Calculated properties

rutile SnO$_{2}$ in P4$_{2}$/mnm, F$_{\mathrm{O}}$-V$_{\mathrm{Sn}}$ complex, charge -2, spin 1/2, about C1 symmetry, nucleus: Sn with 6 O at 2.02 to 2.08 Å, 2.07 Å from the atom with the most spin by DD-PBE0 on HSE06 geometries (remark: the isotropic part lacks core polarization) => a$_{iso}$(¹¹⁹Sn) 238 MHz, anisotropic part (A∥ − a)/2 of the ¹¹⁹Sn hyperfine interaction 5.24 MHz